Simulation summary

When a surface O atom (bonded to Zn, and to Cl of the adsorbate; 0.7 Å above the adsorbate-free surface's top heavy atom) beside reacted ClF3 (split into ClF2 (on O and Zn) and F (on Zn)) on hydroxyl-covered wurtzite-type ZnO(0001) bearing 5.6 bridge-bonded OH groups per square nanometer (coverage 0.92 per nm²) is calculated with r2SCAN ΔSCF on r2SCAN+rVV10 geometries (remark: its lab check passed, but had no case like this; the slab has an unscreened polarization field; other products may be lower; less sure, as electrons probably drifted into a level that the hole pulls down), the final-state (screening) contribution to the O 1s binding energy shift from the substrate line is 0.78 eV.